Computed values

Formula & Case & Method & Remark & ⁷¹Ga C_Q [MHz] \\
\hline
InGaZnO$_{4}$ quenched into the amorphous state at 3 K ps⁻¹ & Ga atom (bonded to 5 O at 1.85 to 2.22 Å), undefected host, quenched structure no. 3 & LAK on r²SCAN geometries & such values missed their lab check; a learned potential made the glass & -15.0 \\